Simulation summary

Within DFT-PBEsol, Bi2HgO4 (space group C2/m) (remark: without LO-TO splitting) is found to have a top zone-centre optical mode of 594 cm⁻¹. Within PET-OMAD-S (machine-learned potential), Sn2Ga2AgLiSe8 (space group Imm2) (remark: without LO-TO splitting) is found to have a top zone-centre optical mode of 361 cm⁻¹. InRu5Hf4 (space group P4/mmm) was studied in DFT-PBEsol (remark: without LO-TO splitting), where its top zone-centre optical mode equals 226 cm⁻¹. Within MACE-MPA-0 (machine-learned potential), MoLuO4 (space group I4_1/amd) (remark: without LO-TO splitting) is found to have a top zone-centre optical mode of 831 cm⁻¹. Within DFT-PBEsol, ZnSiO3 (space group R32) (under biaxial strain of -1% in the (0001) plane) (remark: without LO-TO splitting) is found to have a top zone-centre optical mode of 812 cm⁻¹. Within Stillinger-Weber (force field), Zn4Cd2Se3S3 (space group P1) (remark: without LO-TO splitting) is found to have a top zone-centre optical mode of 441 cm⁻¹. XeC2O4F2 (space group C2/m) was studied in PET-OMat-S+D3(BJ) (machine-learned potential) (remark: without LO-TO splitting), where its top zone-centre optical mode equals 2357 cm⁻¹. BiInHf6 (space group Pm-3) was studied in DFT-PBEsol (remark: without LO-TO splitting), where its top zone-centre optical mode equals 203 cm⁻¹. GaCu2Ag (space group P4/mmm) was studied in DFT-r2SCAN (remark: without LO-TO splitting), where its top zone-centre optical mode equals 212 cm⁻¹. Within MACE-MPA-0 (machine-learned potential), Ti9Hg3CN2 (space group P-3m1) (remark: without LO-TO splitting) is found to have a top zone-centre optical mode of 512 cm⁻¹. Within PET-OMat-S (machine-learned potential), AuSi4As2 (space group C2/m) (remark: without LO-TO splitting) is found to have a top zone-centre optical mode of 454 cm⁻¹. Within DFT-PBEsol, Pt4In3Ge (space group I4/mmm) (remark: without LO-TO splitting) is found to have a top zone-centre optical mode of 178 cm⁻¹.